Calculated properties

We ran ωB97X-D3(BJ) on an intermediate formed when PtH(CH3)(CO)2 undergoes gas-phase ligand exchange with SiH4 to yield PtH2(CO)2 and SiH3CH3 (singlet state, reacting bonds present: old Pt–C and new Pt–H only) and found that its MBO(H–Si) for the additional bond between reactants 1 and 2 is 0.13 and its sum of Hirshfeld charges on the atoms of the first reactant is 0.19 e. When an In atom (bonded to 6 O at 2.10 to 2.56 Å) in amorphous In-Ga-O with In:Ga = 2:1 (quenched structure 3, no defects) is calculated with HSE06 on r2SCAN geometries (remark: such values missed their lab check, which had only other elements; a learned potential made the glass), the C_Q(¹¹⁵In) is 96 MHz.